According to r2SCAN meta-GGA, the point defect V_P (q = 0) in AlGa4N4P (No. 44) (50 atoms per supercell) has a density of states within about 0.4 eV of the Fermi energy of 0.099 states/eV per atom.